With r2SCAN, we obtain for a dilute Mo solute in HfTaC2 [R-3m] an enthalpy of dissolution per Mo atom of 0.13 eV, an enthalpy of solution of Mo at saturation of 0.45 eV and a misfit volume of Mo of -1.4 Å³.